Computed values

Crystal  Space group  Case  Functional  Remark  Result
amorphous InGaZnO4 (cooled at 3 K/ps)  -  O atom (bonded to 1 In, 2 Ga and 1 Zn; 2.87 Å from the defect) at an O vacancy holding one H (charge +1; as H on metal; the missing O was bonded to 2 In, 1 Ga and 1 Zn; nearest metals Ga at 1.6 Å, Zn at 2.0 Å, In at 2.2 Å, In at 2.6 Å and Zn at 3.3 Å)  r²SCAN  not checked against measurements; a learned potential made the glass; without the cell's charged background, about 0.2 eV higher per unit of positive charge; with the core hole its sign may differ  initial-state O 1s binding-energy shift (relative to its element's mean in the defect-free film) 0.94 eV; initial-state O 1s binding-energy shift (relative to the same atom without the defect) 0.30 eV
Pt (platinum)  Fm-3m  Re_Pt at the ISF on the (111) plane  PBEsol on r²SCAN geometries  not checked against measurements  segregation energy (on the site nearest the fault plane, negative if bound) -0.048 eV
gaseous Ta(HCOO)Cl4  -  -  ωB97X-D3(BJ)  -  dipole moment 1.87 D
amorphous SiO2 surface bearing 4.1 OH groups per nm²  -  diethyl disulfide adsorbed, lateral cell area: 1.45 nm²  transition-state theory on r²SCAN+rVV10  not checked against measurements; one patch of a glass that a learned potential made; the slab has a lower form  Arrhenius activation energy of molecular desorption (250 °C) 0.92 eV; log10 of the prefactor of molecular desorption in s⁻¹ (250 °C) 16.9; log10 of the rate constant of molecular desorption in s⁻¹ (150 °C) 5.9; log10 of the rate constant of molecular desorption in s⁻¹ (250 °C) 8.1; log10 of the rate constant of molecular desorption in s⁻¹ (350 °C) 9.5; log10 of the rate constant of molecular desorption in s⁻¹ (450 °C) 10.5
In-Ga-Zn oxide (amorphous, 2:2:1 metal atomic ratio)  -  Ga atom (bonded to 4 O; 3.56 Å from the defect) at interstitial H (charge -1; as H on metal; nearest metals In at 1.8 Å, In at 2.0 Å, Ga at 2.8 Å, In at 3.1 Å and Zn at 3.2 Å)  HSE06 on r²SCAN geometries  such values missed their lab check; a learned potential made the glass; usually not the lowest form at this charge  quadrupole coupling C_Q of ⁷¹Ga 29.5 MHz
splitting of Si(OH)3-OH at its Si-O bond by NH3 with water as the solvent  -  microsolvated by 3 extra waters, 1 mol/L etchant, associative route  LC-ωPBE-D3(BJ)/SMD//B3LYP-D4  this method missed its lab check  Gibbs energy of the reactant complex relative to the separated reactants (25 °C) 14.8 kJ/mol; Gibbs energy of the first transition state relative to the separated reactants (Si-N forms, 25 °C) 59.6 kJ/mol; Gibbs energy of the first intermediate relative to the separated reactants (adduct, 25 °C) 42.0 kJ/mol; Gibbs energy of the second intermediate relative to the separated reactants (adduct, 25 °C) 108.0 kJ/mol; Gibbs energy of the product complex relative to the separated reactants (25 °C) 44.6 kJ/mol
SiC (silicon carbide)  P6_3mc  Si_i at the C-terminated core of the 90° Shockley partial of a basal-plane dislocation, 4H polytype, Burgers vector 1/3⟨1-100⟩, line along ⟨11-20⟩, glide plane (0001), core structure: glide set, with the double-period reconstruction, one defect per 12.3 Å of line  r²SCAN  this method missed its lab check in Si  binding energy to the dislocation (positive if they attract, Fermi level 0.48 eV above the valence band) 4.83 eV; binding energy to the dislocation (positive if they attract, Fermi level 2.4 eV above the valence band) 7.36 eV
Br-covered Si(001)-2×1  -  reaction H2(g) + Br* → H* + HBr(g) (exchange with a surface group; the two bonds swap partners) at a surface Si atom, 2.36 nm² cell  transition-state theory on r²SCAN+rVV10  not checked against measurements  log10 of the rate of crossing the barrier in s⁻¹ (from the gas at 1 Torr, per free site, 400 °C) -10.9; log10 of the rate of crossing the barrier in s⁻¹ (from the gas at 1 Torr, per free site, 600 °C) -7.5; log10 of the rate of crossing the barrier in s⁻¹ (from the gas at 1 Torr, per free site, 800 °C) -5.3; log10 of the rate of crossing the barrier in s⁻¹ (from the gas at 1 Torr, per free site, 1000 °C) -3.8
amorphous Ga-Zn mixed oxide with a molar Ga-to-Zn ratio of 1:2  -  O vacancy (charge +1; the missing O was bonded to 1 Ga and 3 Zn; nearest metals Ga at 1.6 Å, Zn at 2.0 Å, Zn at 2.2 Å, Zn at 2.3 Å and Zn at 3.2 Å)  r²SCAN  not checked against measurements; a learned potential made the glass; this form is never the stable one in HSE06  standard deviation of the whole ESR pattern from In, Ga and H hyperfine splittings 66.3 mT; standard deviation of the whole ESR pattern from In, Ga and H hyperfine splittings (without the nucleus that adds most) 4.4 mT; participation ratio of the spin (as a share of a cell of about 160 atoms) 0.046
CCHCHC(C)C on the (211) surface of iridium  -  -  rev-vdW-DF2  -  net Bader charge on the adsorbate -0.89 e; work function change on adsorption (one adsorbate per 1.09 nm²) -0.51 eV; highest harmonic wavenumber of the adsorbate 3080 cm-1
pristine NiSi(010) in the Pnma setting with b as the smallest lattice parameter  -  C atom (bonded to 2 O and C, and to Si of the surface) of intact adsorbed acetic acid, surface coverage 0.89 nm⁻²  r²SCAN on r²SCAN+rVV10 geometries  the thin slab distorts; the surface is metastable, as it has a lower form; at best metastable, as a reacted form is lower  Bader charge of C (ground state) 0.42 e; Bader charge of C (with the core hole, counting its charge) -0.26 e; adsorbate's gain of Bader electrons with the core hole (which overstates the charge transfer) 0.50
Al_4 cluster on the clean Ta-terminated θ-TaN(0001) surface  -  unreacted with the surface  r²SCAN+rVV10  this method missed its lab check; a larger cell may hold a lower, longer shape; the slab's magnetism may be an artefact  energy of the heaped or upright form less the flat-lying form 1.60 eV
AlH2(hfac)* on Rh(111)  -  hfac: hexafluoroacetylacetonate  optB88-vdW//rev-vdW-DF2  the same calculation in rev-vdW-DF2 missed its lab check; some starts fell apart, so it may be short-lived  adsorption energy (negative if bound) -2.99 eV; formation energy (against Al(s), H2O(g), CH4(g), HF(g) and H2(g)) 5.32 eV
free-standing HfO2 slab (parent phase: polar orthorhombic Pca21, orientation: (101), cation layers: 8)  -  top and bottom surfaces each with 5 adsorbed H2O per 36 Å² cell, polar direction c  r²SCAN+rVV10  not checked against measurements; it may have no barrier to the lower form; only metastable  mean cation Bader charge in cation layer 7 (counted from the polarization's positive face) 2.67 e; mean cation Bader charge in cation layer 8 (counted from the polarization's positive face) 2.69 e
polar orthorhombic Pca2₁ ZrO2 with Al on an Zr site paired with a vacant O site at the 180° domain wall on (100)  -  with the tetragonal pattern reversed and the polar layers in register, charge +1, defect at (0, 0, 0) and (-0.25, -0.25, 0.25) of the non-polar parent's cell, 3-fold O site, one defect per 51 Å² of wall, wall moving with oxygen crossing the cation plane  r²SCAN+rVV10  not checked against measurements; the wall slides freely from some places; uncorrected for its images' field, which can attract the wall  highest overall climb for the wall to pass the defect (easier direction) 0.838 eV; highest overall climb for the wall to pass the defect (harder direction) 0.998 eV
NiSi2 (nickel disilicide)  Fm-3m  Co(Si) center  PBEsol + defect scattering theory  not checked against measurements; the real crystal may never be dilute in its defects; may not be converged with the cell's size  residual resistivity in the dilute limit 19.2 μΩ cm per at.%